DFT results

polar orthorhombic (Pca21) Hf0.5Zr0.5O2 with Y on 12.5% of the cation sites, Ge on 6.25% of the cation sites and compensating vacancies on 3.12% of the O sites, stress-free, one quasi-random Hf13Zr13Y4Ge2O62 cell, single domain, axis 1 the long one and 3 along the polarization as counted from fluorite by DFT (PBEsol) (remark: not checked against measurements) -> piezo coefficient d31 -0.2 pm/V, piezo coefficient d32 -1.6 pm/V, piezo coefficient d15 1.3 pm/V, piezo coefficient d24 13.5 pm/V
polar orthorhombic (Pca21) HfO2 with Sc on 9.38% of the cation sites and P on 9.38% of the cation sites, stress-free, one quasi-random Hf26Sc3P3O64 cell, single domain, axis 1 the long one and 3 along the polarization as counted from fluorite by DFT-LDA (remark: not checked against measurements) -> piezo coefficient d31 -1.4 pm/V, piezo coefficient d32 -3.5 pm/V, piezo coefficient d15 0.9 pm/V, piezo coefficient d24 10.1 pm/V
scandium-doped wurtzite AlN (45.8% of cation sites), stress-free, one quasi-random Al26Sc22N48 cell, single domain by DFT (PBEsol) (remark: uncertain, as one strain is very soft) -> piezo coefficient d31 -78.0 pm/V, piezo coefficient d15 -1.4 pm/V
wurtzite GaN with 25% Ca and 12.5% Ta on the cation sublattice, stress-free, one quasi-random Ga30Ca12Ta6N48 cell, single domain by HSE06 hybrid DFT (remark: the same calculation in r2SCAN+rVV10 missed its lab check) -> piezo coefficient d31 -3.2 pm/V, piezo coefficient d15 -7.1 pm/V